With N12, we obtain for the (11-20) surface plane of rhombohedral IrRh2Ni2Al5 in R3m, no. 160 (film 4.2 angstroms in thickness) (remark: doubtful: it includes the strain energy of another functional's geometry) a γ_surf of 2.10 J m-2.